crystal, system, functional, remark, nearest Al neighbor distance of the Cu solute [Å], nearest Ru neighbor distance of the Cu solute [Å], Bader charge of the Cu solute [e], atomic volume of the Cu solute (Voronoi) [Å³]
"substitutional Cu on Ru sites at the RuAl(110)/TaN(0001) interface (WC-type TaN, Ta-terminated)", "most favorable segregation site, 1 solute per 1.51 nm², supercell with 6:10 surface cells, rotation angle 24.7°, in-plane strains in TaN of 1.6% and -0.5%", r2SCAN, "an idealized interface, with no sites tried inside the TaN", 2.60, 2.87, -0.68, 13.8